CdI2-type Te2V, Sb incorporated on the vanadium sublattice, 1 of 9 replaced by vdW-DF2 -> density of states N(E) averaged over approximately EF ± 0.4 eV 0.755 states/eV per atom, spin polarization ratio near the Fermi energy 50.28 %, total spin magnetic moment of the cell 11.27 Bohr magnetons, largest local spin magnetic moment μ_spin 1.599 Bohr magnetons
cubic InLaMgSr (F-43m) by PET-OMAD-S (machine-learned potential) -> ΔEf -0.31 eV atom⁻¹
monoclinic Ge2PSc6Te3 (C2/m) by GGA-PBEsol -> ΔEf -1.21 eV atom⁻¹
cubic BiRb3, (110) surface plane, 15.8 Å thick by HSE06 -> ionisation energy 2.68 eV
WPd12In3 (P4/mmm), neutral Pd vacancy (site 3 of 5), 32-atom cell, from the pure elements by rVV10 (remark: doubtful: it includes the strain energy of another functional's geometry) -> formation energy E_f 0.97 eV
tetragonal Cs5F4H (I4/m) by GGA-PBEsol -> ΔEf -2.17 eV atom⁻¹
CoCu (P3m1) by r²SCAN -> density of states N(E) averaged over approximately EF ± 0.4 eV 0.590 states/eV per atom, spin polarization ratio near the Fermi energy -51.57 %, largest local spin magnetic moment μ_spin 1.902 Bohr magnetons
tetragonal ordered Hg0.4Zn0.6S0.8Se0.2 (I-4m2), neutral antisite Zn on the Hg sublattice, 30-atom supercell, elemental reference states by r²SCAN -> formation energy E_f -1.49 eV
orthorhombic ordered Hf0.5Zr1.5N (Cmmm), Mo incorporated on the Hf sublattice, 1 of 4 replaced by HSE06 -> energy of substitution 1.61 eV
rhombohedral Bi2CaSn2 (R-3m) by PET-OMat-S (machine-learned potential) -> bulk modulus B 33 GPa
PH4Br (P4/nmm) by HSE06+D3 -> unit cell dimension a 6.004 Å, cell parameter along the c axis 4.355 Å, mass per unit volume 2.431 g/cm3, average distance from each atom to its closest neighbor 1.605 Å, mean interlayer d-spacing 4.355 Å [measured: a = 6.042, c = 4.378 Å (tetragonal), density 2.37 g/cm³ (tetragonal, powder, X-ray density)]
CaAg4P2 (Cmmm), neutral Ag vacancy (12-fold site), 35-atom cell, from the pure elements by SevenNet-l3i5 (machine-learned potential) -> formation energy E_f 0.16 eV
tetragonal Cl5Cs2Sc (P4/mmm), Zr incorporated on the Sc sublattice, 1 of 4 replaced by r²SCAN -> total spin magnetic moment of the cell 1 Bohr magnetons, largest local spin magnetic moment μ_spin 0.591 Bohr magnetons
PtCu2 (I41/amd) by r²SCAN -> volume 12.8 A^3/atom
tetragonal ordered BeZnS0.5Te1.5 (P-4m2), Cu incorporated on the Be sublattice, 1 of 8 replaced by HSE06 (remark: doubtful: it includes the strain energy of another functional's geometry) -> energy of substitution 1.11 eV
hexagonal BaGeNi2 (P63/mmc), Si incorporated on the Ge sublattice, 1 of 8 replaced by GGA-PBEsol -> energy of substitution -0.27 eV